Calculated properties

At the DFT-r2SCAN level, tetragonal Pt4Cu3Si [#139] shows a Pt-site Vzz of -14.1 ×10²¹ V/m² and a ηQ(Pt) of 0.70.

At the DFT-r2SCAN level, BaCaAu2 [P4/mmm] shows an Au-site Vzz of -4.60 ×10²¹ V/m², a ηQ(Au) of 0.00, an absolute value of eQV_zz/h at the gold nucleus of 60.8 MHz and a highest-frequency Au NQR line of 30.4 MHz.

According to DFT-r2SCAN, orthorhombic YPtZn [#63] has a Pt-site Vzz of 10.2 ×10²¹ V/m² and a ηQ(Pt) of 0.34.

According to DFT-r2SCAN, orthorhombic Sr2IrSi [#38] has an Ir-site Vzz of -18.8 ×10²¹ V/m², a ηQ(Ir) of 0.14, an absolute value of eQV_zz/h at the iridium nucleus of 372 MHz and a highest-frequency Ir NQR line of 186 MHz.

According to DFT-r2SCAN, tetragonal SrPt2B2C [#139] has a B-site Vzz of -1.73 ×10²¹ V/m², an absolute value of eQV_zz/h at the boron nucleus of 1.70 MHz, a highest-frequency B NQR line of 0.849 MHz and a C-site Vzz of -2.28 ×10²¹ V/m².

At the DFT-r2SCAN level, PtAl2 [Pnma] shows a Pt-site Vzz of 24.5 ×10²¹ V/m² and a ηQ(Pt) of 0.27.

At the DFT-r2SCAN level, tetragonal YMg2Pt2 [#139] shows a Pt-site Vzz of -23.5 ×10²¹ V/m² and a ηQ(Pt) of 0.00.

At the DFT-r2SCAN level, Sc2PtSi3 [Fmmm] shows a Pt-site Vzz of 16.1 ×10²¹ V/m² and a ηQ(Pt) of 0.00.

According to DFT-r2SCAN, tetragonal RhPt [#141] has a Pt-site Vzz of -1.39 ×10²¹ V/m² and a ηQ(Pt) of 0.00.

At the DFT-r2SCAN level, orthorhombic Mn3Pd3Pt2 [#65] shows a Pt-site Vzz of 5.83 ×10²¹ V/m² and a ηQ(Pt) of 0.85.

At the DFT-r2SCAN level, tetragonal VIrPtZn [#99] shows an Ir-site Vzz of 18.1 ×10²¹ V/m² and a ηQ(Ir) of 0.00.

At the DFT-r2SCAN level, Pt2CuZn4 [P21/c] shows a Pt-site Vzz of -28.4 ×10²¹ V/m² and a ηQ(Pt) of 0.07.

According to DFT-r2SCAN, hexagonal CaIr3Si2 [#191] has an Ir-site Vzz of 14.0 ×10²¹ V/m² and a ηQ(Ir) of 0.24.

According to DFT-r2SCAN, Sr6PtAu2 [Pnnm] has a Pt-site Vzz of -2.86 ×10²¹ V/m², a ηQ(Pt) of 0.29, an Au-site Vzz of 4.59 ×10²¹ V/m², a ηQ(Au) of 0.47, an absolute value of eQV_zz/h at the gold nucleus of 60.7 MHz and a highest-frequency Au NQR line of 31.5 MHz.

At the DFT-r2SCAN level, monoclinic CaIrZn11 [#12] shows an Ir-site Vzz of -1.73 ×10²¹ V/m² and a ηQ(Ir) of 0.50.

According to DFT-r2SCAN, orthorhombic CaMg5Pt2 [#71] has a Pt-site Vzz of -6.60 ×10²¹ V/m² and a ηQ(Pt) of 0.00.

According to DFT-r2SCAN, orthorhombic Zr2MnIn [#51] has a Zr-site Vzz of -3.44 ×10²¹ V/m², a ηQ(Zr) of 0.39, an absolute value of eQV_zz/h at the zirconium nucleus of 14.6 MHz, a highest-frequency Zr NQR line of 4.27 MHz, a Mn-site Vzz of 5.15 ×10²¹ V/m² and a ηQ(Mn) of 0.10.

At the DFT-r2SCAN level, CaMgIr [Pnma] shows an Ir-site Vzz of -9.03 ×10²¹ V/m², a ηQ(Ir) of 0.03, an absolute value of eQV_zz/h at the iridium nucleus of 178 MHz and a highest-frequency Ir NQR line of 89.1 MHz.

According to DFT-r2SCAN, orthorhombic HfZnGa [#74] has a Hf-site Vzz of 1.87 ×10²¹ V/m², a ηQ(Hf) of 0.39, an absolute value of eQV_zz/h at the hafnium nucleus of 153 MHz and a highest-frequency Hf NQR line of 32.2 MHz.

According to DFT-r2SCAN, hexagonal La2PtAl3 [#194] has a Pt-site Vzz of -3.76 ×10²¹ V/m² and a ηQ(Pt) of 0.00.

According to r²SCAN+rVV10, monoclinic Tl3HgSe2 [#12] has a Hg-site Vzz of -3.99 ×10²¹ V/m², a ηQ(Hg) of 0.56, an absolute value of eQV_zz/h at the mercury nucleus of 37.3 MHz and a highest-frequency Hg NQR line of 19.6 MHz.

At the r²SCAN+rVV10 level, rhombohedral PdPtTe3 [#148] shows a Pd-site Vzz of -0.03 ×10²¹ V/m², a Pt-site Vzz of 3.72 ×10²¹ V/m² and a ηQ(Pt) of 0.00.

According to DFT-r2SCAN, orthorhombic Ni3PtSi4 [#25] has a Pt-site Vzz of -15.9 ×10²¹ V/m² and a ηQ(Pt) of 0.03.

At the r²SCAN+rVV10 level, orthorhombic NaAgHgBr4 [#74] shows a Hg-site Vzz of -2.93 ×10²¹ V/m², a ηQ(Hg) of 0.27, an absolute value of eQV_zz/h at the mercury nucleus of 27.4 MHz and a highest-frequency Hg NQR line of 13.9 MHz.